According to DFT-r2SCAN, MgCd2Se3 [Cc, No. 9] has an atomic volume of 27.9 A^3/atom.
At the DFT-HSE06 level, NbV2C [Cmcm, No. 63] shows a lowest zone-center optical phonon frequency (negative if imaginary) of 180.1 cm-1.